Compound  Symmetry  Case  Functional  Remark  Highest zone-center phonon [cm⁻¹]  experiment
Cs2PdI6  I4/mmm  -0.5% biaxial strain in the (001) plane  PBEsol  without LO-TO splitting  212  -
ordered Ge0.5Si0.5O2  Cmmm  -  PBE  without LO-TO splitting  846  -
potassium lanthanum tin oxide (KLaSn2O6)  P4/mmm  -  PBE  without LO-TO splitting  698  -
ferroelectric sodium nitrite  -  -  PBEsol+D3  without LO-TO splitting  1321  highest zone-centre phonon 1320 cm⁻¹ (ferroelectric, 298 K, A1 internal mode nu1, only TO modes listed)
platinum cobalt boride (PtCoB2)  P2_1/m  -  PET-OMat-S (machine-learned potential)  without LO-TO splitting  765  -
rutile stannic oxide  P4_2/mnm  +0.75% uniaxial deformation along [001]  CHGNet 0.3.0+D3(BJ) (machine-learned potential)  without LO-TO splitting  656  unstrained SnO2 (rutile, P42/mnm): highest zone-centre phonon 776 cm⁻¹ (B2g Raman)
tin tungsten oxide (SnWO5)  I4mm  -  CHGNet 0.3.0 (machine-learned potential)  without LO-TO splitting  930  -
PdCuNiSn intermetallic  F-43m  -  PET-OMat-S (machine-learned potential)  without LO-TO splitting  192  -
yttrium indium nitride (Y2InN3)  P-3m1  5 GPa  r2SCAN  without LO-TO splitting  595  -
Ge3Bi2Se3Te3  C2/m  -  SevenNet-0 (machine-learned potential)  without LO-TO splitting  183  -
hexagonal tungsten carbide  -  -2% isotropic strain within the (0001) plane  PET-OMat-S (machine-learned potential)  without LO-TO splitting  634  -
rock-salt lead(II) selenide  -  +1% isotropic strain within the (001) plane  PBEsol  without LO-TO splitting  57  unstrained PbSe (rock-salt, Fm-3m): zone-centre TO phonon 5.5 meV